Computed values

detailed balance with unit sticking on optB88-vdW//rev-vdW-DF2 run on CH3Cl adsorbed on the Mo(110) surface (remark: the same calculation in rev-vdW-DF2 missed its lab check on binding energies) finished: log₁₀ of the desorption rate coefficient in s⁻¹ at 200 °C = 8.4, log₁₀ of the desorption rate coefficient in s⁻¹ at 300 °C = 9.6, log₁₀ of the desorption rate coefficient in s⁻¹ at 400 °C = 10.3